Ti5ZnBi2 in I4/mcm was studied in r²SCAN, where its quadrupole coupling size (Bi) equals 290 MHz and its highest NQR line (Bi) equals 45.4 MHz. YCoRuB2 in I-4m2 was studied in r²SCAN, where its quadrupole coupling size (B) equals 1.27 MHz and its highest NQR line (B) equals 0.650 MHz. CsInAl2Cl8 in R-3 was studied in r²SCAN+rVV10, where its quadrupole coupling size (In) equals 5.15 MHz, its highest NQR line (In) equals 0.859 MHz, its field gradient Vzz (Al) equals -0.148 ×10²¹ V/m², its field gradient's asymmetry (Al) equals 0.00, its quadrupole coupling size (Al) equals 0.526 MHz and its highest NQR line (Al) equals 0.158 MHz. Within r²SCAN, Ca3Pd2Ga3Ge in P-62m is found to have a quadrupole coupling size (Pd) of 216 MHz, a highest NQR line (Pd) of 64.8 MHz, a field gradient Vzz (Ga) of -5.95 ×10²¹ V/m², a field gradient's asymmetry (Ga) of 0.54, a quadrupole coupling size (Ga) of 24.6 MHz and a highest NQR line (Ga) of 12.9 MHz. CsTlNiBr6 in P312 was studied in r²SCAN+U+rVV10, where its quadrupole coupling size (Br) equals 189 MHz and its highest NQR line (Br) equals 103 MHz. Within r²SCAN, CaMgP2O7 (calcium magnesium pyrophosphate) in P-1 is found to have a quadrupole coupling size (Mg) of 2.30 MHz and a highest NQR line (Mg) of 0.662 MHz. Within r²SCAN+rVV10, Sb2O2(SO4) in P21212 is found to have a quadrupole coupling size (S) of 2.04 MHz and a highest NQR line (S) of 1.10 MHz. Within r²SCAN, CaCuSbSe3 in P21/m is found to have a quadrupole coupling size (Cu) of 12.7 MHz, a highest NQR line (Cu) of 6.36 MHz, a field gradient Vzz (Sb) of -6.55 ×10²¹ V/m², a field gradient's asymmetry (Sb) of 0.35, a quadrupole coupling size (Sb) of 85.9 MHz and a highest NQR line (Sb) of 25.2 MHz.